Ba₄CaLa₃Te₈ (space group R-3m, #166); r²SCAN+rVV10; average interband contribution to Im(ε) in the 800–2500 nm range 1.4
Li4Be3(PO4)3Br (space group P-43n); r²SCAN shifted to the HSE06 gap; zero-frequency electronic refractive index 1.58; electronic part of the relative permittivity (ε_el) 2.49; n(589 nm) 1.59; Abbe number (ν_d) 75; direct absorption onset at α = 1 μm⁻¹ 7.52 eV; computed offset of the absorption onset above the band gap 0.02 eV
NiCu (space group P4/nmm, #129); r2SCAN; unsigned quadrupole coupling constant (QCC) of Cu 0.482 MHz; position of the highest-frequency peak in the copper NQR spectrum 0.241 MHz
Mn₂NbV₃O₁₂ (space group C2/m, #12); r²SCAN+U; VB effective density of states at room temperature 3.4e+19 per cm³; ΔE to next VB (same spin) 0.04 eV; magnitude of the VBM offset between spin channels 1.75 eV
CsBaPaO₄ (space group I4mm, #107); r²SCAN shifted to the HSE06 gap with spin–orbit coupling; zero-frequency electronic refractive index 1.89; electronic part of the relative permittivity (ε_el) 3.56; n(589 nm) 1.92; optical anisotropy Δn in the long-wavelength limit 0.077; birefringence value (Δn) at λ = 589 nm 0.080; Abbe number (ν_d) 42
GaAl (space group I4₁/amd, #141); r2SCAN; plasma frequency 12.31 eV; RMS Fermi velocity 16.2 ×10⁵ m/s; product of electrical resistivity ρ and carrier mean free path λ 5.45 ×10⁻¹⁶ Ω m²; lowest free-carrier plasma energy 12.25 eV; max. plasma freq. 12.42 eV; ρλ product along the best axis 5.26 ×10⁻¹⁶ Ω m²
KBaPO4 (space group Pnma); r²SCAN with spin–orbit coupling; spin splitting of the valence band 0.00 meV; spin-splitting parameter α of the valence band 0.00 eV Å; spin-splitting energy ΔE (CB) 0.00 meV; conduction band spin splitting parameter α_c 0.00 eV Å
Co₃SiH (space group Pm-3m, #221); r2SCAN; formation enthalpy -0.1 eV per atom
KLiSi₂O₅ (space group P2₁, #4); r²SCAN shifted to the HSE06 gap; direct absorption onset at α = 1 μm⁻¹ 6.94 eV; computed offset of the absorption onset above the band gap 0.30 eV; direct absorption onset at α = 10 μm⁻¹ 8.51 eV; linear absorption coefficient (direct transitions, 589 nm) 0.00 per μm; theoretical maximum power conversion efficiency of a 0.5 μm thick solar cell from direct absorption 0.0 %
KAs₄O₆I (space group P6/mmm, #191); r²SCAN+rVV10; unsigned quadrupole coupling constant (QCC) of As 183 MHz; position of the highest-frequency peak in the arsenic NQR spectrum 91.6 MHz; oxygen electric field gradient (V_zz) 10.1 ×10²¹ V/m²; EFG asymmetry parameter η at the O site 0.84; unsigned quadrupole coupling constant (QCC) of O 6.28 MHz; position of the highest-frequency peak in the oxygen NQR spectrum 1.70 MHz
AuSnGeTe₃ (space group P2₁/m, #11); r²SCAN+rVV10; tin electric field gradient (V_zz) -6.36 ×10²¹ V/m²; EFG asymmetry parameter η at the Sn site 0.24; germanium electric field gradient (V_zz) -3.69 ×10²¹ V/m²; EFG asymmetry parameter η at the Ge site 0.09; unsigned quadrupole coupling constant (QCC) of Ge 17.5 MHz; position of the highest-frequency peak in the germanium NQR spectrum 2.91 MHz
C₁₉H₁₅NO₂ (space group P-1, #2); r²SCAN+rVV10; V/N 9 A^3/atom
La₆PdAu₂ (space group P2₁/c, #14); r2SCAN; total spin moment M_spin with spin–orbit coupling (SOC) 1.25 μB per formula unit
NbPtSi (space group Pnma, #62); r2SCAN; electronic density of states at the Fermi level N(E_F) 0.49 per eV per atom
La₂Zn₃Al₅ (space group P-4m2, #115); r2SCAN; elastic constant C11 137 GPa; elastic constant C12 32.6 GPa; elastic constant C13 57.7 GPa; elastic constant C33 121 GPa; elastic constant C44 61.5 GPa; elastic constant C66 52.0 GPa
C₁₀H₁₇NO₆ (space group P2₁, #4); r²SCAN+rVV10; electron density-of-states effective mass 16 m₀; effective density of states at the conduction band edge at room temperature 1.6e+21 per cm³; energy separation to the next conduction band 0.00 eV; effective mass of a hole (m*_h) 16 m₀; density of states effective mass of holes 8.5 m₀; VB effective density of states at room temperature 6.2e+20 per cm³
Fr2RbCuF6 (space group Fm-3m); r2SCAN; net magnetization 0.0 Bohr magnetons per atom
Eu₃P₃N₇ (space group P2/c, #13); r2SCAN; 2p-projected electron count per N site in the occupied bands 4.1; centroid of the occupied N 2p PDOS (E_VBM = 0) -5.58 eV
Fe5Co3 (space group Im-3m); r2SCAN; G-modulus 122 GPa; E-modulus 306 GPa; Poisson ratio (ν) 0.25; mass per unit volume 8.30 g/cm3; bulk modulus (K) 206 GPa; universal anisotropy index A^U 0.37
LaMgGa₂Al (space group I-4m2, #119); r2SCAN; B_0 69 GPa
Y₃Pt₂Ga₉ (space group Immm, #71); r2SCAN; DOS at the Fermi level (SOC included) 0.28 per eV per atom
Er₆Ni₂Ga (space group Immm, #71); r2SCAN (remark: metallic, and in good metals electrons carry most of the heat); Pugh's ratio B/G 2.33; v_l 3.32 km/s; shear sound velocity 1.73 km/s; average sound velocity 1.94 km/s; T_Debye 202 K; κ_min 0.46 W m-1 K-1
Rh5Sn3 (space group Pbam); r2SCAN; mean Bader charge on rhodium atoms -0.49 e; mean Bader charge on tin atoms 0.81 e
K2Zr7Cl18 (space group P-1); r²SCAN+rVV10; potassium electric field gradient (V_zz) -0.33 ×10²¹ V/m²; EFG asymmetry parameter η at the K site 0.37; unsigned quadrupole coupling constant (QCC) of K 0.488 MHz; position of the highest-frequency peak in the potassium NQR spectrum 0.249 MHz